First-principles data

Formula & System & Functional & Remark & Result \\
\hline
clean (110)-oriented RuAl surface & surface Ru atom (bonded to H, 6 Al and 4 Ru, and to C of the adsorbate; 0.1 Å above the adsorbate-free surface's top heavy atom) beside intact adsorbed pyridine, adsorbed at an areal density of 1.00/nm² & r²SCAN+rVV10 & - & bond distance R(Ru–H) 2.01 Å; smallest bonded Ru–Al distance 2.58 Å; longest Ru–Al bond length 2.63 Å; shortest Ru–Ru bond length 2.96 Å; longest Ru-Ru bond distance 3.03 Å; Ru(surface)-C(adsorbate) bond distance 2.31 Å \\
H/Ru(0001) (1 ML, fcc hollow) & surface Ru atom (bonded to 2 H and 9 Ru; level with the adsorbate-free surface's top heavy atom; one of 3 alike) beside reacted 1,3-dimethylimidazol-2-ylidene (turned into C5H9N2 (with H from the slab, with no bond to the surface)), adsorbed at an areal density of 0.99/nm² & r²SCAN+rVV10 & other products may be lower & bond distance R(Ru–H) 1.88 Å; shortest Ru–Ru bond length 2.59 Å; longest Ru-Ru bond distance 2.72 Å \\